optB88-vdW gives a substitutional Y impurity at the La site in hexagonal Ag3LaPt2 [P6/mmm] (1 in 6) a density of states N(E) averaged over approximately EF ± 0.4 eV of 0.345 states/eV per atom.

r2SCAN predicts that rhombohedral Cd4Se2Te3Zn [R3m] has a harmonic mean of the directional hole effective masses of 0.265 m₀.

PBEsol gives CdGa2GeN4 [I-42m] a C33 of 225.9 GPa, a C44 of 125.6 GPa, a maximum zone-centre phonon frequency ω_max of the modelled cell of 707.7 1/cm, a Poisson's ratio (Voigt–Reuss–Hill average) of 0.285, an isotropic aggregate VP of 6.688 km/s and a S-wave velocity of the polycrystalline material of 3.669 km/s.

HSEsol predicts that a neutral vacancy on the Te sublattice (6-fold site) in orthorhombic BaCaTe3Zn [Cmcm] (36-atom cell) has a calculated max. energy gap near EF of 1.998 eV and a calculated occupied-unoccupied gap of 1.998 eV.

BEEF-vdW gives a substitutional Sb impurity at the S site (3-fold site) in triclinic Cu2S4Tl2Zr [P-1] (1 in 12) an energy of substitution of 2.53 eV.

In the lab, HfO2 (phase not stated) shows an electron affinity of 2.5 eV. HSE06 predicts that the (100) surface of monoclinic HfO2 [P21/c] (5.0 Å film) has an E_vac − E_CBM of 3.15 eV.

LDA gives the (100) surface of Ti3Sn [I4/mmm] (4.0 Å film) a work function φ of 3.89 eV.

PBEsol gives a substitutional B impurity at the C site in tetragonal CSi7 [I-42m] (1 in 8) an energy of substitution of 0.19 eV.